r²SCAN+rVV10 with dielectric-dependent hybrid r²SCAN band edges predicts that I-42d CdSiAs2(101) on I-42d CuInSe2(101) (remark: this method missed its lab check) has a valence band step from CuInSe2 to CdSiAs2 of 0.35 eV and a conduction band step from CuInSe2 to CdSiAs2 of 1.12 eV.